First-principles data

A (110)-oriented surface of MnPt₂Al [P4/mmm] (12.1 Å film) was studied in HSE06 (remark: not the ground state), where its electron work function equals 4.67 eV.
Within PBEsol, a (101) film of Lu2BiO2 (about 7 Å thick (on the ordered crystal's own axes), with Y for the outermost Lu) is found to have a near-Fermi-level density of states (DOS, window half-width ≈ 0.2 eV) of 0.211 states/eV per atom.